Formula; Symmetry; System; Method; Remark; Result
Sc2GeSe4; R3m, No. 160; sulfur dopant on a selenium site (site 1 of 4), 1 of 16 replaced; LDA; doubtful: it includes the strain energy of another functional's geometry; substitutional energy -0.17 eV
Ag2CdSiS3Se (010); Cm, No. 8; slab thickness = 3.9 Å; MS0; -; IP 5.78 eV
KInO2 (11-20); P6_3/mmc, No. 194; slab thickness = 8.3 Å; HISS; doubtful: it includes the strain energy of another functional's geometry; surface formation energy 0.94 J m⁻²
Nb5Si3; Fmmm, No. 69; copper dopant on a silicon site (site 1 of 3), 1 of 12 replaced; HSE06; -; density of states within about 0.4 eV of the Fermi energy 0.273 states/eV per atom
Sc2CuSe (110); Cmcm, No. 63; slab thickness = 10.8 Å; rVV10; -; density of states within about 0.2 eV of the Fermi energy 0.869 states/eV per atom
In3Ga2P2As3 (010); Cm, No. 8; slab thickness = 4.1 Å; r2SCAN; -; computed electronic band gap 1.98 eV
V2SiN2S2 (11-20); P-6m2, No. 187; slab thickness = 6.0 Å; r2SCAN; -; "mean nearest-neighbour distance 1.952 angstrom; separation of the film's two opposite outermost atomic planes 6.368 angstrom; shortest interatomic contact 1.633 angstrom"
Ti8CuNi2Pt; I4/mmm; -; PBEsol; -; bulk modulus K 156 GPa
RbSr2TaO5; Immm, No. 71; -; SevenNet-0 (machine-learned potential); -; "Voigt–Reuss–Hill shear modulus 46.94 GPa; Young's modulus E in the Hill approximation 120.1 GPa; Poisson's ratio (Hill) 0.279; v_L (polycrystal) 5.124 km s⁻¹; polycrystalline shear wave velocity 2.838 km s⁻¹; Debye temperature Θ_D from the average sound velocity 369.6 K"
Sc6SiSe5; -; (010) thin film, film thickness ~12 Å, {110}-oriented with respect to the parent cubic axes, Y in place of the outermost Sc; PBEsol; -; work function Φ 2.80 eV
Zr8Si; I4/mmm; -; PBEsol; -; density of states within about 0.2 eV of the Fermi energy 0.964 states/eV per atom
tetragonal SrTiO3; I4/mcm; Mo substituting for Ti, 1 in 8; r2SCAN; -; "cell parameter a 5.525 angstrom; c 7.873 angstrom; avg. dopant–NN distance (6 neighbors) 1.983 angstrom; change in average atomic volume 0.836 %"